Crystal  Case  Functional  Remark  Minimum bond distance r_min(Rh–Rh) [Å]  Largest bonded Rh–Rh distance [Å]  Rh(surface)-O(adsorbate) bond distance [Å]
clean Rh(111) surface  surface Rh atom (bonded to 9 Rh, and to O of the adsorbate; 0.1 Å above the adsorbate-free surface's top heavy atom; one of 2 alike) beside the adsorbed product of the step OMe* → H2C=O* + H* (earlier: OMe is adsorbed alone), adsorbed at an areal density of 1.01/nm²  r²SCAN+rVV10  the product may have lower forms  2.64  2.74  2.14